DFT results

r2SCAN+rVV10 gives a one-layer-thick CuInP₂S₆ sheet with a CuInP₂S₆-type crystal structure (+2% in-plane biaxial strain, relaxation started from the polar phase, upward polarization) (remark: this method missed its lab check) a height of the mobile cation above the layer's middle of 1.355 Å.

r2SCAN on r2SCAN+rVV10 geometries predicts that a surface Ga atom (bonded to 3 N; 0.5 Å below the surface's top heavy atom; one of 3 alike) of GaN(0001), with H on three in four of the top Ga atoms (remark: the slab has an unscreened polarization field) has a Bader effective charge of gallium in the ground state of 1.54 e and a final-state Bader charge of Ga, including the core-hole charge of 1.81 e.

r²SCAN gives an added Rh atom in a-W₄N (largest-void insertion with ionic relaxation, mean of the per-site values) (remark: a learned potential made the glass) a Rh Bader charge at the local minimum of -0.78 e, a Bader volume of Rh at its equilibrium site of 16.0 Å³, a local moment on the Rh atom at its resting site of 0.0 μB and a shortest interatomic distance from Rh after relaxation of 2.26 Å.

HSE06 gives a vacancy of As next to interstitial H in zinc-blende GaAs [F-43m] (charge -1, spin 1/2, about C1 symmetry, nucleus: H with 1 Ga at 1.58 Å, part of the defect, 2.56 Å from the atom with the most spin) (remark: this charge is never the stable one) a ¹H isotropic hyperfine coupling constant of -0.93 MHz, a ¹H dipolar hyperfine coupling T (A∥ = a_iso + 2T) of 5.44 MHz, a site spin magnetisation (Voronoi-cell integration) of 0.069 electrons and a p-projected spin magnetization within the atom's PAW sphere of 0.001 electrons.